With r²SCAN, we obtain for WRhPt2 (space group Pmmn, no. 59) a single-crystal elastic constant C11 of 519 GPa, a single-crystal elastic constant C12 of 199 GPa, a single-crystal elastic constant C13 of 218 GPa, a single-crystal elastic constant C22 of 510 GPa, a single-crystal elastic constant C23 of 208 GPa and a single-crystal elastic constant C33 of 483 GPa.

With r2SCAN + spin-orbit coupling, we obtain for AgSe (space group P-1, no. 2) a magnitude of the valence-band spin splitting of 0.00 meV, a valence-band spin-splitting coefficient α of 0.00 eV Å, a conduction-band spin splitting of 0.00 meV and a spin-splitting parameter α of the conduction band of 0.00 eV Å.